{"formula": "LaIrAl2", "sg": "R3m", "case": "In substituting for Al (site 2 of 2), 1 in 16", "xc": "HSE", "DOS within ~0.4 eV of EF [states/eV per atom]": 0.566}
{"formula": "monoclinic Y4SiSeS2", "sg": "P2/m, #10", "case": "N_S defect (site 1 of 2), with 12.5% nitrogen", "xc": "HSE", "DOS within ~0.4 eV of EF [states/eV per atom]": 0.259}